DFT results

1. V6Mn4CoPd in I4/mmm, no. 139: PBEsol ΔE_mix vs. P4/mmm V3Mn2Co and P4/mmm V3Mn2Pd 45.31 meV/atom, Poisson's ratio ν_H in the Hill approximation 0.335, longitudinal wave speed c_L in a polycrystal 6.688 km s⁻¹, polycrystalline transverse sound velocity 3.330 km s⁻¹, Debye temperature from elastic wave velocities 487.0 K